DFT results

We ran r2SCAN meta-GGA on LaPdZn2In in Imm2 and found that its La 5d orbital occupancy per atom is 2.2, its occupied La 5d band centre relative to E_F is -2.14 eV, its La 4f orbital occupancy per atom is 0.2, its occupied La 4f band centre relative to E_F is -1.54 eV, its Pd 4d orbital occupancy per atom is 9.4 and its occupied Pd 4d band centre relative to E_F is -3.20 eV.
We ran r2SCAN meta-GGA on Ag2Au2Sb in P4/mbm and found that its Sb 5p orbital occupancy per atom is 3.4 and its occupied Sb 5p band centre relative to E_F is -3.45 eV.
We ran r²SCAN+U on Ba2CuUO6 in I4/m and found that its U 5f orbital occupancy per atom is 2.5, its normalized first moment of the occupied U 5f projected density of states about the VBM is -2.44 eV, its O 2p orbital occupancy per atom is 4.9 and its normalized first moment of the occupied O 2p projected density of states about the VBM is -2.57 eV.
When NbO2F in Ima2 is calculated with r2SCAN meta-GGA, the Nb 4d orbital occupancy per atom is 2.4, the normalized first moment of the occupied Nb 4d projected density of states about the VBM is -3.52 eV, the O 2p orbital occupancy per atom is 4.8, the normalized first moment of the occupied O 2p projected density of states about the VBM is -2.01 eV, the F 2p orbital occupancy per atom is 5.6 and the normalized first moment of the occupied F 2p projected density of states about the VBM is -3.58 eV.
We ran r²SCAN+rVV10 on CsNiUS3 in Cmcm and found that its Cs 5p orbital occupancy per atom is 6.0, its occupied Cs 5p band centre relative to E_F is -9.02 eV, its Ni 3d orbital occupancy per atom is 8.8, its occupied Ni 3d band centre relative to E_F is -1.76 eV, its U 6d orbital occupancy per atom is 2.7 and its U 5f orbital occupancy per atom is 2.9.
When YAlB4 in Cmmm is calculated with r2SCAN meta-GGA, the Y 4d orbital occupancy per atom is 2.1, the occupied Y 4d band centre relative to E_F is -4.28 eV, the Al 3p orbital occupancy per atom is 1.5, the occupied Al 3p band centre relative to E_F is -6.74 eV, the B 2p orbital occupancy per atom is 2.6 and the occupied B 2p band centre relative to E_F is -4.81 eV.
When YAl2Ge in P4/mmm is calculated with r2SCAN meta-GGA, the Ge 4p orbital occupancy per atom is 2.6 and the occupied Ge 4p band centre relative to E_F is -3.34 eV.
When BiRhO3 in C2/m is calculated with r2SCAN meta-GGA, the O 2p orbital occupancy per atom is 4.9 and the normalized first moment of the occupied O 2p projected density of states about the VBM is -4.61 eV.
When Mo2SeS3 in P-6m2 is calculated with r²SCAN+rVV10, the Mo 4d orbital occupancy per atom is 5.2, the normalized first moment of the occupied Mo 4d projected density of states about the VBM is -3.50 eV, the Se 4p orbital occupancy per atom is 4.2, the normalized first moment of the occupied Se 4p projected density of states about the VBM is -3.33 eV, the S 3p orbital occupancy per atom is 4.3 and the normalized first moment of the occupied S 3p projected density of states about the VBM is -3.98 eV.
When Ba2Pd6GaP in R-3m is calculated with r2SCAN meta-GGA, the Ba 5p orbital occupancy per atom is 6.0, the occupied Ba 5p band centre relative to E_F is -13.46 eV, the Pd 4d orbital occupancy per atom is 9.4, the occupied Pd 4d band centre relative to E_F is -2.63 eV, the Ga 4s orbital occupancy per atom is 1.2 and the occupied Ga 4s band centre relative to E_F is -6.80 eV.
When Zr2IrAl8 in P4/mmm is calculated with r2SCAN meta-GGA, the Zr 4d orbital occupancy per atom is 3.5, the occupied Zr 4d band centre relative to E_F is -2.71 eV, the Ir 5d orbital occupancy per atom is 8.3, the occupied Ir 5d band centre relative to E_F is -4.07 eV, the Al 3p orbital occupancy per atom is 2.1 and the occupied Al 3p band centre relative to E_F is -4.03 eV.
We ran r2SCAN meta-GGA on Sr2Pd6GeBi in C2/m and found that its Bi 6s orbital occupancy per atom is 1.7, its occupied Bi 6s band centre relative to E_F is -11.63 eV, its Bi 6p orbital occupancy per atom is 3.7 and its occupied Bi 6p band centre relative to E_F is -3.09 eV.
When Pd2MnAl in P4/mmm is calculated with r2SCAN meta-GGA, the Pd 4d orbital occupancy per atom is 9.4, the occupied Pd 4d band centre relative to E_F is -3.80 eV, the Mn 3d orbital occupancy per atom is 5.5, the occupied Mn 3d band centre relative to E_F is -3.33 eV, the Al 3p orbital occupancy per atom is 2.4 and the occupied Al 3p band centre relative to E_F is -3.83 eV.
When Zr5S4 in I4/m is calculated with r2SCAN meta-GGA, the Zr 4d orbital occupancy per atom is 3.2, the occupied Zr 4d band centre relative to E_F is -2.34 eV, the S 3p orbital occupancy per atom is 4.5 and the occupied S 3p band centre relative to E_F is -4.94 eV.
When Ca6AuZn5 in Cmmm is calculated with r2SCAN meta-GGA, the Au 5d orbital occupancy per atom is 9.8, the occupied Au 5d band centre relative to E_F is -4.60 eV, the Zn 3d orbital occupancy per atom is 10 and the occupied Zn 3d band centre relative to E_F is -7.18 eV.
We ran r2SCAN meta-GGA on UCrC2 in Pnma and found that its U 6d orbital occupancy per atom is 2.8, its U 5f orbital occupancy per atom is 2.7, its occupied U 5f band centre relative to E_F is -1.52 eV, its Cr 3d orbital occupancy per atom is 4.8, its occupied Cr 3d band centre relative to E_F is -2.62 eV and its C 2p orbital occupancy per atom is 3.0.
When SrPtPoO6 in P312 is calculated with r2SCAN meta-GGA, the Pt 5d orbital occupancy per atom is 7.5, the normalized first moment of the occupied Pt 5d projected density of states about the VBM is -3.80 eV, the Po 6p orbital occupancy per atom is 1.4, the normalized first moment of the occupied Po 6p projected density of states about the VBM is -5.22 eV, the O 2p orbital occupancy per atom is 4.9 and the normalized first moment of the occupied O 2p projected density of states about the VBM is -2.96 eV.
When Cu2FeGeS4 in I-42m is calculated with r2SCAN meta-GGA, the Ge 4p orbital occupancy per atom is 2.2, the S 3p orbital occupancy per atom is 4.8 and the normalized first moment of the occupied S 3p projected density of states about the VBM is -4.25 eV.
When C13H10N4O in P-1 is calculated with r²SCAN+rVV10, the N 2p orbital occupancy per atom is 3.5 and the normalized first moment of the occupied N 2p projected density of states about the VBM is -4.14 eV.
When LaAu2Al2 in I4/mmm is calculated with r2SCAN meta-GGA, the La 5d orbital occupancy per atom is 2.1, the occupied La 5d band centre relative to E_F is -2.30 eV, the La 4f orbital occupancy per atom is 0.2, the occupied La 4f band centre relative to E_F is -1.81 eV, the Au 5d orbital occupancy per atom is 9.5 and the occupied Au 5d band centre relative to E_F is -5.40 eV.
When Al(NO3)3·6H2O in C2/c is calculated with r²SCAN+rVV10, the O 2p orbital occupancy per atom is 4.7 and the normalized first moment of the occupied O 2p projected density of states about the VBM is -3.64 eV.
We ran r2SCAN meta-GGA on Ca8LaPt6 in R-3 and found that its La 5d orbital occupancy per atom is 2.4, its occupied La 5d band centre relative to E_F is -2.87 eV, its La 4f orbital occupancy per atom is 0.2, its occupied La 4f band centre relative to E_F is -2.62 eV, its Pt 5d orbital occupancy per atom is 9.4 and its occupied Pt 5d band centre relative to E_F is -3.02 eV.
When Sc3Rh3Ge2As in P-62m is calculated with r2SCAN meta-GGA, the Sc 3d orbital occupancy per atom is 1.8, the occupied Sc 3d band centre relative to E_F is -2.30 eV, the Rh 4d orbital occupancy per atom is 8.3, the occupied Rh 4d band centre relative to E_F is -2.88 eV, the Ge 4s orbital occupancy per atom is 1.4 and the occupied Ge 4s band centre relative to E_F is -9.30 eV.
We ran r2SCAN meta-GGA on V12RhSn3 in Pmmm and found that its Sn 5p orbital occupancy per atom is 3.2 and its occupied Sn 5p band centre relative to E_F is -3.53 eV.